Calculated properties

DFT (PBEsol) run on Cu3Ni9Ta4 in Pmm2 finished: K0 = 233 GPa
the study of doping limits (r²SCAN+rVV10, against HSE06's band edges) run on As4CdIn2Sn in I-42m finished: n-type doping limit below the CBM = -0.555 eV, EF − EV at the p-type doping limit = 0.18 eV
r2SCAN meta-GGA run on Cl6NaTi2 in P-31m finished: average volume per atom = 24 Å³ per atom
HISS run on AuCdCsS2 in Cmme finished: theoretical HISS band gap = 3.47 eV, theoretical difference between the lowest direct and fundamental band gaps (E_dir − Eg) in HISS = 0.28 eV [observed: AuCdCsS2 (orthorhombic): band gap = 3.06 eV]